Computed values

The band of the rock of SiH3 bonded to Si (mixed with the motion of the slab's own bonds; 4 modes per cell) at the reacting site after the step Si2H6(g) → SiH3* + SiH3* (at the two atoms of one dimer (bare Si and bare Si)) on H/Si(001)-(2×1) (fully covered apart from the reacting sites) (2.4 nm² cell) was studied in r²SCAN+rVV10 (remark: the product may have lower forms), where its min. harmonic freq. in the band equals 514 cm⁻¹ and its maximum harmonic wavenumber among the band's modes equals 530 cm⁻¹.

Within r²SCAN+rVV10, the band of the antisymmetric deformation of CH3 bonded to N (the lower in wavenumber of 2 such; 2 modes per cell) at the reacting site after the step O-H* + O-Hf(NEtMe)3* → (O)2Hf(NEtMe)2* + HNEtMe (earlier: Hf(NEtMe)4 binds at O-H and loses NEtMe as HNEtMe) on SiO2 (amorphous, surface OH: 4.1 nm⁻²) (1.5 nm² cell) (remark: such values missed their lab check in r2SCAN+rVV10; one small patch, and a learned potential made the glass; the product may have lower forms) is found to have a min. harmonic freq. in the band of 1446 cm⁻¹, a maximum harmonic wavenumber among the band's modes of 1458 cm⁻¹, a harmonic frequency ω seen with the IR field perpendicular to the surface plane of 1458 cm⁻¹ and an ω_harm (E ∥ surface) of 1452 cm⁻¹.